DFT results

Formula & Space group & Case & Method & Remark & Result \\
\hline
rhombohedral Sb2STe2 & R3m & - & PBE+D3 & - & directional harmonic mean hole mass ⟨1/mh*⟩⁻¹ 0.150 m0 \\
rhombohedral LaNbN2Cl2 & R3m & - & LDA & - & directional harmonic mean hole mass ⟨1/mh*⟩⁻¹ 2.938 m0 \\
Mg2Zn2SeTe3 & Pm & - & PBE+D3(BJ) & - & directional harmonic mean hole mass ⟨1/mh*⟩⁻¹ 0.318 m0 \\
orthorhombic Cu2BiSbS4 & Pmn2_1 & - & PBEsol & - & directional harmonic mean hole mass ⟨1/mh*⟩⁻¹ 2.769 m0; energy of mixing ΔE_mix (reference states: CuBiS2 and CuSbS2, both in space group Pnma) 0.936 meV/atom \\
triclinic Cd6ZnHgSe8 & P1 & - & r2SCAN & - & directional harmonic mean hole mass ⟨1/mh*⟩⁻¹ 0.226 m0; energy of mixing ΔE_mix (reference states: Cd3ZnSe4 and Cd3HgSe4, both in space group Pc) -0.574 meV/atom \\
rhombohedral GeSb2S2Te2 & R3m & - & rVV10 & doubtful & directional harmonic mean hole mass ⟨1/mh*⟩⁻¹ 0.833 m0 \\
tetragonal LiGaS2 (lithium gallium disulfide) & I-42d & - & MS2 & - & directional harmonic mean hole mass ⟨1/mh*⟩⁻¹ 0.614 m0 \\
rhombohedral Cd2Zn3S3Se2 & R3m & - & PBEsol & - & directional harmonic mean hole mass ⟨1/mh*⟩⁻¹ 0.290 m0; GH 22.99 GPa; Young's modulus E in the Hill approximation 61.71 GPa; C11 95.63 GPa; C12 51.28 GPa \\
ZnPbCl6 & - & sheet & LDA & - & directional harmonic mean hole mass ⟨1/mh*⟩⁻¹ 1.174 m0 \\
monoclinic MgCdZnO3 & Cm & - & LDA & - & directional harmonic mean hole mass ⟨1/mh*⟩⁻¹ 0.581 m0 \\
monoclinic PtP2SnSe6 & C2 & - & LDA & - & directional harmonic mean hole mass ⟨1/mh*⟩⁻¹ 1.917 m0 \\
orthorhombic ordered CoBr0.5Cl2.5 & Amm2 & - & rev-vdW-DF2 & - & directional harmonic mean hole mass ⟨1/mh*⟩⁻¹ 5.497 m0; energy of mixing ΔE_mix (reference states: CoCl3 and CoBr3, both in space group P63/mcm) 0.039 meV/atom \\
Ga2AlInO6 & R3 & - & LAK & - & directional harmonic mean hole mass ⟨1/mh*⟩⁻¹ 1.693 m0 \\
monoclinic BiSb3S3Te3 & Cm & two-dimensional (2D) nanosheet, layer count 2 & PBE+D3(BJ) & doubtful: the gap is so narrow that the bands may be inverted & directional harmonic mean hole mass ⟨1/mh*⟩⁻¹ 0.565 m0 \\
beta-plumbous oxide & - & two-dimensional (2D) nanosheet, layer count 2 & PBE+D3(BJ) & doubtful & directional harmonic mean hole mass ⟨1/mh*⟩⁻¹ 1.798 m0 \\
monoclinic Pb4SSe2Te & C2/m & - & PBE & doubtful & directional harmonic mean hole mass ⟨1/mh*⟩⁻¹ 0.117 m0 \\
thenardite (disodium sulfate) & - & - & WC & doubtful & directional harmonic mean hole mass ⟨1/mh*⟩⁻¹ 4.770 m0 \\
orthorhombic silicon monophosphide & Cmc2_1 & two-dimensional (2D) nanosheet, 1L & LAK & - & directional harmonic mean hole mass ⟨1/mh*⟩⁻¹ 1.823 m0 \\
monoclinic Zn2Sn2GeO8 & C2/m & - & PBEsol & doubtful & directional harmonic mean hole mass ⟨1/mh*⟩⁻¹ 3.517 m0 \\
monoclinic In3Ga3Se5Te & Cm & two-dimensional (2D) nanosheet, layer count 2 & PBE+D3(BJ) & - & directional harmonic mean hole mass ⟨1/mh*⟩⁻¹ 3.176 m0 \\
Ga2Al2Sb3As & P3m1 & - & PBE & doubtful: the gap is so narrow that the bands may be inverted & directional harmonic mean hole mass ⟨1/mh*⟩⁻¹ 0.122 m0 \\
cubic Cd2HF3 & Pn-3m & - & PBE+D3 & - & directional harmonic mean hole mass ⟨1/mh*⟩⁻¹ 0.832 m0 \\
monoclinic Al6AsP3Sb2 & C2 & - & PBEsol & doubtful & directional harmonic mean hole mass ⟨1/mh*⟩⁻¹ 0.257 m0 \\
In2ScGaAl2N6 & Cm & - & LAK & - & directional harmonic mean hole mass ⟨1/mh*⟩⁻¹ 0.768 m0 \\